LiAlSn2O6 [R3, no. 146] | LDA (remark: doubtful: it includes the strain energy of another functional's geometry) | energy of formation -2.4 eV/atom
MgScGaO4 [Imma, no. 74] | r2SCAN | lowest optical phonon at the zone centre (negative if imaginary) 151.6 cm⁻¹ | mean lattice thermal conductivity at 300 K 28.96 W/(m K) | mean lattice thermal conductivity at 300 K with a single isotope of each element 29.26 W/(m K)
SrPt2ZnCd [I-4m2, no. 119], fixed SrPt2ZnIn cell | PBEsol | resistivity times mean free path, ρλ (along c) 11.49 10⁻¹⁶ Ω m²
BiSbAlS4Br [Cm, no. 8], -1.6% (001) biaxial strain | r2SCAN+D3(BJ)-ATM | energy relative to the unstrained cell 3.564 meV/atom | mean in-plane stress, positive in tension -1.514 GPa
Ti3RuZnCd [I4/mmm, no. 139] | WC | density of states within about 0.4 eV of the Fermi level 0.800 states/eV per atom
AuTe2S [Cm, no. 8] | HSE06 | density of states within about 0.2 eV of the Fermi level 0.187 states/eV per atom | mean Fermi velocity 8.642 10⁵ m/s
NiAg2In [I4/mmm, no. 139], fixed AuAg2In cell | PBEsol | net moment 0.0 μB/atom
Sn6STe5 [P-3m1], at 2 GPa | r2SCAN | lowest optical phonon at the zone centre (negative if imaginary) -50.30 cm⁻¹
SrMgCu2Zn2 [P-3m1, no. 164] | r2SCAN | density 5.289 g/cm³ | mean distance to the nearest neighbour 2.692 Å | lattice constant a 4.322 Å | lattice constant c 7.176 Å | mean distance from the Cu site to its 7 nearest neighbours 2.631 Å
Ge5S4Te [I-4m2, no. 119] | HSE06 (remark: doubtful: it relaxed to a cell whose proportions differ from the given one's by over 8%) | volume 23 Å³/atom
Cr2AlGaS6 [Cm] | LDA | largest spin moment on one atom 3.123 μB
TaRuIrCo [Pmmm, no. 47] | SCAN+rVV10 | density of states within about 0.2 eV of the Fermi level 0.732 states/eV per atom | mean Fermi velocity 4.224 10⁵ m/s
Bi3S3O2 [I4/mmm, no. 139], +1.6% (001) biaxial strain | PET-OMat-S+D3(BJ) (machine-learned potential) | energy relative to the unstrained cell 5.911 meV/atom | mean in-plane stress, positive in tension 2.775 GPa
MgSnAsSb [R3m, no. 160] | TM | volume 30 Å³/atom
B4P3Sb [P3m1, no. 156] | LDA (remark: doubtful: the gap is so narrow that the bands may be crossed or inverted) | calculated smallest direct gap 1.256 eV
Al5P4As [I-4m2, no. 119] | PET-OMAD-S+D3(BJ) (machine-learned potential) | volume 20 Å³/atom